Relaxed structures from a DFT study of Cr on Ge's site in Ge4Se3S (P-1)

They can include metastable forms and reference structures, such as a clean host or a free molecule. Learned potentials proposed many of the starting structures, and made any amorphous part.

A periodic cell (CrGe31S8Se24, charge +4, net moment 4 μB), relaxed in DD-RSH-CAM:
64
Lattice="-11.7588 0.0165 -0.0215 3.5389 -2.9523 -10.8487 -3.7098 -11.5476 0.0072" pbc="T T T"
Ge -1.108 -7.657 -9.575
Ge -5.909 -13.476 -9.526
Ge -11.724 -13.44 -9.533
Ge -3.469 -10.565 -9.524
Ge -9.308 -10.546 -9.472
Ge -7.003 -7.634 -9.517
Ge -4.562 -4.813 -9.381
Ge 1.355 -4.821 -9.441
Se -2.488 -13.843 -9.298
Se -0.061 -10.922 -9.271
Se -3.6 -8.035 -9.288
Se -1.177 -5.142 -9.285
Se -5.945 -10.953 -9.161
Se -9.482 -8.03 -9.181
Se -8.372 -13.84 -9.039
Se -7.069 -5.146 -9.041
S -2.975 -10.975 -7.182
S -8.856 -10.899 -7.084
Se -0.696 -8.012 -7.063
S -10.044 -5.108 -7.081
Se -6.502 -8.021 -7.025
S -4.015 -5.246 -7.029
Se -1.685 -2.32 -7.047
Se -7.672 -2.164 -7.02
Ge -2.898 -13.39 -6.827
Ge -0.603 -10.565 -6.803
Ge -3.98 -7.651 -6.761
Ge -1.639 -4.867 -6.765
Ge -6.495 -10.53 -6.676
Ge -9.953 -7.521 -6.664
Ge -8.893 -13.262 -6.564
Ge -7.7 -4.677 -6.56
Ge -5.409 -3.984 -4.264
Ge -3.027 -1.248 -4.313
Ge -4.236 -9.822 -4.167
Ge -1.917 -7.039 -4.205
Ge -7.924 -6.852 -4.157
Ge -10.266 -9.569 -4.115
Ge 0.353 -3.86 -4.108
Se -10.39 -12.067 -3.982
Cr -13.027 -12.331 -3.925
S -9.094 -3.281 -3.896
Se -4.143 -12.342 -3.768
S -7.896 -9.231 -3.795
Se -5.425 -6.486 -3.817
Se -11.246 -6.434 -3.817
S -3.052 -3.602 -3.801
S -1.836 -9.636 -3.737
Se -6.082 -3.464 -1.822
Se -3.592 -0.667 -1.835
Se -4.84 -9.385 -1.697
Se -2.44 -6.503 -1.687
Se -8.389 -6.307 -1.687
Se -10.731 -9.31 -1.584
Ge -8.589 -3.749 -1.606
Se -11.866 -3.573 -1.572
Ge -6.103 -0.955 -1.567
Ge -7.364 -9.712 -1.456
Ge -2.623 -3.972 -1.403
Ge -13.234 -9.709 -1.33
Ge -4.923 -6.869 -1.321
Ge -10.847 -6.767 -1.311
Se -9.436 -0.675 -1.272
Ge -0.17 -1.076 -1.19

A periodic cell (CrGe31S8Se24, charge +2), relaxed in DD-RSH-CAM:
64
Lattice="-11.7588 0.0165 -0.0215 3.5389 -2.9523 -10.8487 -3.7098 -11.5476 0.0072" pbc="T T T"
Ge -5.891 -13.41 -9.494
Ge -3.521 -10.52 -9.479
Ge -1.116 -7.69 -9.474
Ge -6.979 -7.627 -9.518
Ge -11.789 -13.403 -9.424
Ge -9.341 -10.58 -9.39
Ge -4.508 -4.771 -9.371
Ge 1.363 -4.825 -9.377
Se -9.49 -8.031 -9.259
Se -7.054 -5.078 -9.261
Se -8.396 -13.775 -9.176
Se -6.04 -10.878 -9.232
Se -3.631 -7.99 -9.219
Se -1.162 -5.164 -9.186
Se -2.487 -13.829 -9.094
Se -0.108 -10.913 -9.076
S -3.117 -10.859 -7.091
S -8.882 -10.876 -7.027
Se -0.689 -8.042 -6.951
Se -6.584 -7.943 -6.995
S -9.944 -5.196 -7.047
S -4.077 -5.116 -7.012
Se -1.718 -2.201 -6.96
Se -7.605 -2.251 -6.894
Ge -2.965 -13.221 -6.654
Ge -6.498 -10.5 -6.715
Ge -9.888 -7.62 -6.733
Ge -4.047 -7.532 -6.703
Ge -7.56 -4.856 -6.721
Ge -1.671 -4.767 -6.689
Ge -8.777 -13.278 -6.625
Ge -0.771 -10.553 -6.624
Cr -8.727 -1.432 -4.704
Ge -10.167 -9.758 -4.176
Ge -11.28 -4.038 -4.208
Ge -7.897 -6.938 -4.114
Ge -2.084 -6.912 -4.084
Ge -5.429 -3.931 -4.091
Ge -3.169 -1.112 -4.06
Se -10.071 -12.286 -3.953
Ge -4.436 -9.69 -4.034
Se -4.356 -12.247 -3.86
Se -11.303 -6.571 -3.872
S -8.911 -3.733 -3.95
S -7.792 -9.352 -3.799
S -2.046 -9.306 -3.807
Se -5.368 -6.496 -3.837
S -3.056 -3.539 -3.775
Se -9.353 -0.754 -2.233
Se -10.724 -9.413 -1.668
Se -11.799 -3.61 -1.702
Se -8.337 -6.466 -1.602
Se -2.45 -6.461 -1.573
Ge -8.531 -3.901 -1.596
Se -5.99 -3.593 -1.602
Ge -13.233 -9.867 -1.55
Se -4.867 -9.368 -1.518
Ge -6.101 -1.056 -1.453
Ge 0.009 -1.1 -1.452
Se -3.559 -0.694 -1.549
Ge -7.409 -9.694 -1.425
Ge -10.841 -6.879 -1.379
Ge -2.574 -3.907 -1.418
Ge -4.965 -6.822 -1.329

A periodic cell (CrGe31S8Se24, charge +2, net moment 4 μB), relaxed in DD-RSH-CAM:
64
Lattice="-11.7588 0.0165 -0.0215 3.5389 -2.9523 -10.8487 -3.7098 -11.5476 0.0072" pbc="T T T"
Ge -5.936 -13.414 -9.5
Ge -3.534 -10.516 -9.493
Ge -1.135 -7.675 -9.497
Ge -6.99 -7.633 -9.514
Ge -11.812 -13.402 -9.435
Ge -9.342 -10.575 -9.396
Ge -4.527 -4.786 -9.384
Ge 1.352 -4.82 -9.396
Se -9.497 -8.031 -9.266
Se -7.066 -5.091 -9.259
Se -8.441 -13.79 -9.208
Se -2.529 -13.817 -9.169
Se -6.053 -10.879 -9.235
Se -3.65 -7.986 -9.229
Se -1.175 -5.148 -9.194
Se -0.112 -10.909 -9.119
S -3.128 -10.866 -7.107
S -9.966 -5.173 -7.051
S -8.896 -10.891 -7.032
Se -6.59 -7.952 -6.996
Se -0.703 -8.025 -6.97
S -4.104 -5.122 -7.019
Se -1.78 -2.193 -6.975
Se -7.624 -2.242 -6.893
Ge -8.787 -13.297 -6.666
Ge -3.014 -13.254 -6.716
Ge -6.506 -10.511 -6.715
Ge -0.773 -10.537 -6.67
Ge -9.908 -7.598 -6.738
Ge -4.053 -7.541 -6.711
Ge -7.582 -4.844 -6.717
Ge -1.706 -4.758 -6.703
Cr -8.666 -1.434 -4.583
Ge -10.116 -9.743 -4.159
Ge -11.285 -4.049 -4.213
Ge -7.877 -6.934 -4.098
Ge -2.065 -6.93 -4.098
Ge -5.436 -3.924 -4.082
Ge -4.407 -9.694 -4.04
Ge -3.144 -1.11 -4.049
Se -9.96 -12.242 -3.895
Se -4.311 -12.246 -3.874
Se -11.295 -6.578 -3.876
S -8.928 -3.804 -3.914
S -7.751 -9.342 -3.776
S -2.017 -9.326 -3.816
Se -5.358 -6.485 -3.839
S -3.067 -3.537 -3.786
Se -9.339 -0.748 -2.112
Se -10.72 -9.404 -1.66
Se -11.804 -3.607 -1.709
Se -8.331 -6.486 -1.581
Se -2.446 -6.46 -1.594
Ge -8.529 -3.929 -1.554
Se -5.985 -3.591 -1.596
Ge -13.23 -9.838 -1.534
Se -4.834 -9.362 -1.527
Se -3.499 -0.704 -1.532
Ge -7.369 -9.699 -1.397
Ge -10.838 -6.879 -1.377
Ge -2.572 -3.903 -1.428
Ge -6.046 -1.051 -1.4
Ge -0.009 -1.096 -1.447
Ge -4.953 -6.816 -1.327

A periodic cell (CrGe31S8Se24, charge +4, net moment 4 μB), relaxed in DD-RSH-CAM:
64
Lattice="-11.7588 0.0165 -0.0215 3.5389 -2.9523 -10.8487 -3.7098 -11.5476 0.0072" pbc="T T T"
Ge -5.945 -13.415 -9.617
Ge -7.019 -7.645 -9.593
Ge -11.781 -13.456 -9.451
Ge -3.524 -10.525 -9.534
Ge -1.11 -7.722 -9.456
Ge -4.559 -4.806 -9.474
Ge -9.358 -10.596 -9.436
Ge 1.376 -4.876 -9.367
Se -8.436 -13.809 -9.254
Se -6.024 -10.902 -9.256
Se -9.512 -8.051 -9.223
Se -3.615 -8.021 -9.209
Se -7.084 -5.116 -9.232
Se -2.486 -13.89 -9.133
Se -0.114 -10.966 -9.087
Se -1.133 -5.223 -9.122
S -3.129 -10.924 -7.167
S -8.866 -10.938 -7.064
Se -6.574 -8.01 -7.058
S -4.103 -5.172 -7.094
Se -1.777 -2.258 -7.096
Se -0.688 -8.093 -6.959
S -9.942 -5.217 -7.042
Se -7.59 -2.271 -6.919
Ge -8.744 -13.34 -6.731
Ge -3.038 -13.302 -6.691
Ge -0.794 -10.602 -6.654
Ge -6.498 -10.547 -6.736
Ge -9.891 -7.63 -6.695
Ge -4.069 -7.57 -6.698
Ge -7.561 -4.864 -6.691
Ge -1.748 -4.779 -6.649
Cr -8.656 -1.372 -4.622
Ge -10.07 -9.685 -4.166
Ge -11.29 -3.992 -4.232
Ge -4.423 -9.651 -4.059
Ge -7.879 -6.871 -4.095
Ge -2.075 -6.895 -4.13
Ge -5.448 -3.864 -4.086
Ge -6.904 -12.582 -3.996
Se -4.361 -12.199 -3.884
Se -11.316 -6.519 -3.872
S -8.932 -3.699 -3.906
Se -9.918 -12.176 -3.825
S -2.048 -9.284 -3.808
Se -5.376 -6.405 -3.755
S -3.096 -3.432 -3.763
S -7.738 -9.26 -3.684
Se -9.353 -0.683 -2.115
Se -10.754 -9.328 -1.701
Se -11.819 -3.541 -1.724
Se -8.372 -6.388 -1.615
Se -2.458 -6.395 -1.622
Se -6.005 -3.533 -1.608
Ge -13.247 -9.785 -1.513
Se -4.846 -9.321 -1.538
Ge -8.552 -3.841 -1.544
Se -3.492 -0.648 -1.503
Ge -10.868 -6.811 -1.377
Ge -2.572 -3.852 -1.392
Ge -0.02 -1.033 -1.445
Ge -7.351 -9.656 -1.313
Ge -4.936 -6.78 -1.256
Ge -6.023 -1.014 -1.349

A periodic cell (CrGe31S8Se24, charge +2, net moment 4 μB), relaxed in DD-RSH-CAM:
64
Lattice="-11.7588 0.0165 -0.0215 3.5389 -2.9523 -10.8487 -3.7098 -11.5476 0.0072" pbc="T T T"
Ge -5.934 -13.419 -9.572
Ge -7.01 -7.636 -9.56
Ge -3.518 -10.529 -9.519
Ge -1.111 -7.705 -9.48
Ge -11.794 -13.429 -9.444
Ge -9.353 -10.586 -9.425
Ge 1.37 -4.858 -9.386
Ge -4.552 -4.789 -9.434
Se -8.429 -13.794 -9.207
Se -6.024 -10.898 -9.235
Se -9.503 -8.044 -9.217
Se -3.62 -8.012 -9.213
Se -1.146 -5.19 -9.16
Se -7.076 -5.106 -9.205
Se -2.504 -13.859 -9.146
Se -0.115 -10.937 -9.086
S -8.871 -10.919 -7.059
S -3.12 -10.901 -7.136
S -4.095 -5.152 -7.068
Se -0.696 -8.06 -6.963
Se -6.563 -7.975 -7.039
S -9.97 -5.198 -7.044
Se -1.769 -2.229 -7.043
Se -7.618 -2.25 -6.89
Ge -8.768 -13.316 -6.676
Ge -3.016 -13.286 -6.705
Ge -6.497 -10.518 -6.725
Ge -9.905 -7.614 -6.692
Ge -4.05 -7.557 -6.702
Ge -7.594 -4.844 -6.67
Ge -1.722 -4.771 -6.68
Ge -0.784 -10.568 -6.648
Cr -8.647 -1.4 -4.583
Ge -10.107 -9.693 -4.155
Ge -11.308 -4.001 -4.212
Ge -6.858 -12.609 -4.064
Ge -4.405 -9.673 -4.073
Ge -7.89 -6.886 -4.103
Ge -2.058 -6.904 -4.127
Ge -5.448 -3.896 -4.101
Se -9.947 -12.191 -3.877
Se -4.321 -12.219 -3.876
Se -11.303 -6.523 -3.854
S -8.95 -3.734 -3.909
S -2.025 -9.296 -3.809
Se -5.382 -6.444 -3.796
S -3.09 -3.473 -3.766
S -7.76 -9.278 -3.735
Se -9.331 -0.721 -2.134
Se -10.732 -9.358 -1.68
Se -11.828 -3.568 -1.709
Se -4.843 -9.311 -1.563
Se -8.366 -6.426 -1.612
Se -2.468 -6.412 -1.624
Se -6.002 -3.524 -1.634
Se -3.517 -0.659 -1.571
Ge -13.233 -9.818 -1.522
Ge -8.544 -3.863 -1.54
Ge -7.358 -9.667 -1.361
Ge -2.588 -3.868 -1.401
Ge -0.001 -1.056 -1.44
Ge -6.051 -0.998 -1.384
Ge -10.863 -6.834 -1.35
Ge -4.954 -6.776 -1.291

A periodic cell (CrGe31S8Se24, charge +1, net moment 3 μB), relaxed in DD-RSH-CAM:
64
Lattice="-11.7588 0.0165 -0.0215 3.5389 -2.9523 -10.8487 -3.7098 -11.5476 0.0072" pbc="T T T"
Ge -11.796 -13.417 -9.46
Ge -5.934 -13.422 -9.527
Ge -3.534 -10.528 -9.519
Ge -1.108 -7.709 -9.505
Ge -6.979 -7.646 -9.521
Ge -9.34 -10.588 -9.406
Ge -4.518 -4.806 -9.398
Ge 1.37 -4.846 -9.412
Se -8.428 -13.812 -9.182
Se -2.512 -13.84 -9.168
Se -6.045 -10.89 -9.219
Se -9.48 -8.051 -9.223
Se -3.625 -8.002 -9.22
Se -1.15 -5.182 -9.192
Se -7.046 -5.108 -9.205
Se -0.112 -10.929 -9.089
S -3.124 -10.894 -7.126
S -9.959 -5.194 -7.062
S -8.892 -10.91 -7.043
Se -0.693 -8.063 -6.964
Se -6.569 -7.975 -7.006
S -4.07 -5.151 -7.034
Se -1.759 -2.219 -7
Se -7.625 -2.251 -6.905
Ge -8.782 -13.311 -6.657
Ge -3.003 -13.279 -6.727
Ge -0.786 -10.568 -6.659
Ge -6.507 -10.522 -6.707
Ge -9.9 -7.61 -6.702
Ge -4.037 -7.563 -6.705
Ge -7.585 -4.844 -6.678
Ge -1.685 -4.774 -6.703
Cr -8.682 -1.402 -4.61
Ge -11.3 -4.016 -4.209
Ge -10.131 -9.739 -4.141
Ge -4.402 -9.692 -4.064
Ge -7.896 -6.931 -4.104
Ge -2.061 -6.909 -4.132
Ge -5.445 -3.925 -4.09
Ge -3.151 -1.103 -4.065
Se -9.963 -12.239 -3.873
Se -4.316 -12.245 -3.875
Se -11.293 -6.542 -3.862
S -8.942 -3.731 -3.907
S -7.777 -9.326 -3.753
S -2.018 -9.3 -3.809
Se -5.382 -6.48 -3.827
S -3.075 -3.521 -3.782
Se -9.347 -0.725 -2.145
Se -10.75 -9.376 -1.658
Se -11.814 -3.579 -1.708
Se -4.855 -9.345 -1.561
Se -8.366 -6.443 -1.609
Se -2.472 -6.438 -1.626
Se -5.986 -3.579 -1.614
Se -3.496 -0.686 -1.561
Ge -13.25 -9.827 -1.528
Ge -8.536 -3.885 -1.529
Ge -7.374 -9.687 -1.368
Ge -10.866 -6.848 -1.356
Ge -2.582 -3.89 -1.42
Ge -0.008 -1.069 -1.449
Ge -6.037 -1.043 -1.366
Ge -4.97 -6.798 -1.319
